DFT results

At the r2SCAN+rVV10 level, PtSeS in Pca21 shows a V/N of 21.4 A^3/atom.